First-principles data

Q: What does PET-OMat-S (machine-learned potential) give for the (010) facet of Ru-Rh-Co-Al compound RuRh₂Co₂Al₅ in #8 (film 4.1 angstroms in thickness)?
A: The surface energy is 2.1 J/m2.

Task: estimate the DFT-LDA result for a (010) thin film of Ta-W-Mo compound TaW₂Mo (slab thickness of about 11 Å, indexed in the ordered cell, Mo atoms nearest the surface replaced with Ru).
Answer: density of states within about 0.2 eV of the Fermi level 0.640 states/eV per atom

Task: estimate the r²SCAN result for Mn₅B₂Ga in #140.
Answer: theoretical band gap 0.0 eV

Q: What does MACE-MPA-0 (machine-learned potential) give for Hf6AuAs2 in P-62m?
A: The bulk modulus is 146 GPa.

Q: What does GGA-PBEsol give for Al_C (site 1 of 2) in Y₂C₃N₆ in #12 (1 out of 9)?
A: The net spin moment of the cell is 1 μB and the largest spin moment on one atom is 0.385 μB.

Q: What does GGA-PBEsol give for the Mn-Fe-Co-Ni compound Mn₂Fe₄Co₃Ni₃ in #6 (remark: doubtful)?
A: The lattice constant a is 4.917 Å, the lattice constant b is 2.453 Å and the lattice constant c is 10.73 Å.

Task: estimate the HSE result for the hafnium titanium telluride Hf₅TiTe₆ in #189.
Answer: density of states within about 0.4 eV of the Fermi level 0.168 states/eV per atom and energy of mixing from TiTe and HfTe in the P-6m2 structure 5.488 meV/atom

Task: estimate the r²SCAN result for a neutral K vacancy in K2BaCuN6O12 in Fmmm (44-atom cell).
Answer: theoretical widest gap near the Fermi level 0.900 eV and theoretical gap between filled and empty levels 0.000 eV

Task: estimate the DFT-LDA result for a neutral Ti vacancy (site 2 of 2) in TiSnS2Se2 in P3m1 (48-atom cell, from the pure elements) (remark: doubtful: it includes the strain energy of another functional's geometry).
Answer: defect formation energy 5.2 eV

Q: What does r²SCAN give for neutral Ag_Mg (next to 4 Ag, 8 Ca and 2 Mg) in Ca-Mg-Ag compound Ca₃Mg₂Ag in #12 (36-atom host supercell, chemical potentials taken from the elemental phases)?
A: The defect formation energy is -0.5 eV.

Task: estimate the r²SCAN result for the (110) facet of Zr-V-Ru compound ZrV₄Ru₅ in #123 (film 8.4 angstroms in thickness).
Answer: density of states within about 0.2 eV of the Fermi level 0.858 states/eV per atom

Task: estimate the r²SCAN result for HfCuAl5 in P4/mmm.
Answer: density of states within about 0.4 eV of the Fermi level 0.399 states/eV per atom

Q: What does r²SCAN give for Pb_Y (site 1 of 2) in cubic yttrium oxide (1 out of 16)?
A: The substitution energy is 7.7 eV.

Q: What does r2SCAN+rVV10 give for the (112̄0) facet of tungsten ruthenium nickel silicide W₂RuNi₂Si₄ in #156 (film 5.9 angstroms in thickness)?
A: The surface energy is 2.2 J/m2.

Task: estimate the HSE result for the (110) facet of Nb-Mo-Fe compound Nb₅Mo₄Fe in #123 (film 9.0 angstroms in thickness) (remark: doubtful).
Answer: work function 4.5 eV

Task: estimate the HSE12s result for gadolinium vanadate in #141.
Answer: theoretical band gap 4.7 eV